HSE03 gives a (100) film of RhRu5Ta6 (~12 Å thick ({110} of the parent tetragonal lattice), outermost Ru replaced by Fe) an average DOS within approximately ±0.2 eV of the Fermi level of 0.641 states/eV per atom, a DOS spin polarization near EF of -10.38 % and a maximum spin magnetic moment on a single atom of 2.682 μB.